Simulation summary

- PmZn₃P₃ (space group P6₃/mmc, No. 194): DFT-r2SCAN NN Zn–P separation 2.32 angstrom, NN Pm–P separation 2.90 angstrom
- BaMgCoF₆ (space group C2/c, No. 15): r²SCAN+U incompressibility 66 GPa
- ScCuIn (space group P6̄2m, No. 189): DFT-r2SCAN volume per atom 18.4 Å^3/atom
- AcPd₂Al₃ (space group P6/mmm, No. 191): DFT-r2SCAN occupation n_6d per Ac atom 2.3, barycentre of the filled part of the Ac 6d band referenced to the Fermi energy -2.44 eV, occupation n_5f per Ac atom 0.4, barycentre of the filled part of the Ac 5f band referenced to the Fermi energy -3.01 eV, occupation n_4d per Pd atom 9.3, barycentre of the filled part of the Pd 4d band referenced to the Fermi energy -3.42 eV
- Ba₆RhAs₂Br₃ (space group C2/m, No. 12): r²SCAN+rVV10 formation enthalpy -1.64 eV per atom
- Pd₅GaAs (space group P4/mmm, No. 123): DFT-r2SCAN average interband ε₂ between 800 and 2500 nm 44
- Y₂Ir₂Ga₃ (space group C2/m, No. 12): DFT-r2SCAN C_abs/V of a small sphere in water (400–700 nm) 16 μm²/μm³, C_abs/V of a small sphere in water (700–1350 nm) 6.0 μm²/μm³
- Mg₂Zn₂Al₃ (space group C2/m, No. 12): DFT-r2SCAN incompressibility 68 GPa
- Sr₄SbP₂ (space group I4̄2d, No. 122): r²SCAN+rVV10 Sb quadrupolar coupling magnitude 69.5 MHz, position of the highest-frequency peak in the antimony NQR spectrum 20.9 MHz, phosphorus electric field gradient (Vzz) -2.31 ×10²¹ V/m², phosphorus electric field gradient (EFG) asymmetry parameter 0.43
- LiUBrF₄ (space group C2/m, No. 12): r²SCAN+U occupation n_2p per F atom 5.5, centroid of the occupied F 2p PDOS (E_VBM = 0) -4.68 eV
- Sc₂Ti₂GeSi (space group P4mm, No. 99): DFT-r2SCAN Bader partial charge averaged over Sc sites 1.50 e, Bader partial charge averaged over Ti sites 0.73 e, Bader partial charge averaged over Ge sites -2.18 e, Bader partial charge averaged over Si sites -2.29 e
- Hf2Ni4ZnGa (space group P-3m1): DFT-r2SCAN elastic stiffness C11 259 GPa, elastic stiffness C12 143 GPa, elastic stiffness C13 116 GPa, elastic stiffness C33 264 GPa, elastic stiffness C44 62.9 GPa, elastic stiffness C14 3.4 GPa
- Cs₂LiAsS₄ (space group Cmc2₁, No. 36): r²SCAN+rVV10 shifted to the HSE06 gap long-wavelength refractive index 1.99, high-frequency dielectric constant 3.97, n(589 nm) 2.07, static electronic birefringence 0.054, refractive-index anisotropy at 589 nm 0.085, Abbe number 16
- (NH₄)₂Cu₂P₆O₁₈·8H₂O (space group P1̄, No. 2): r²SCAN+rVV10 volume per atom 9.1 Å^3/atom
- L21 PrCu₂In: DFT-r2SCAN D(EF) 0.32 per eV per atom
- RuTa₄S₈ (space group P6₃/mmc, No. 194): DFT-r2SCAN (remark: metallic, and in good metals electrons carry most of the heat) K/μ 1.40, longitudinal acoustic velocity 5.23 km/s, transverse speed of sound 3.16 km/s, average elastic wave velocity vm 3.50 km/s, ΘD 400 K, minimum lattice contribution to the thermal conductivity 0.95 W/m·K
- Ca₂Pt₂AlSn₃ (space group Cm, No. 8), Mössbauer signal from 119Sn nuclei: DFT-r2SCAN average Mössbauer isomer shift (IS) referenced to CaSnO₃ or SnO₂ 1.87 mm/s
- CuCrTiSe₄ (space group Imma, No. 74): DFT-r2SCAN volume per atom 20.5 Å^3/atom
- TlV(SO₄)₂ (space group R3̄, No. 148): r²SCAN+U volume per atom 14.0 Å^3/atom
- Sr₄Hf₃O₁₀ (space group Cmce, No. 64): DFT-r2SCAN density 7.15 g/cc
- L10 CoPd: DFT-r2SCAN Pd quadrupolar coupling magnitude 30.0 MHz, position of the highest-frequency peak in the palladium NQR spectrum 9.00 MHz
- KLiO (space group Pnma, No. 62): DFT-HSE06 theoretical lowest direct bandgap 4.21 eV, theoretical Eg (with SOC) 4.19 eV
- LaHfB4 (space group P6/mmm): DFT-r2SCAN real part of the dielectric function at 633 nm 9.0, absorptive part ε2 of the complex permittivity for 633 nm light 20
- CaV₄O₁₀ (space group Pmm2, No. 25): r²SCAN+U incompressibility 61 GPa